MgZnSnO₄ (P4₁22) by r2SCAN meta-GGA => density 5.64 g/cm³, energy above competing phases -16 meV/atom, cohesive energy 4.68 eV/atom
MnAl6 (Cmcm) by r2SCAN meta-GGA => formation energy -0.12 eV/atom; vs expt.: formation enthalpy -21.6 kcal/mol (298 K)
CuS₂O₇(110) surface (C2/c) by r2SCAN+U+rVV10 => ionization energy 9.05 eV
NiTaWO₆ (P4₂nm) by r2SCAN meta-GGA => computed least direct gap 0.52 eV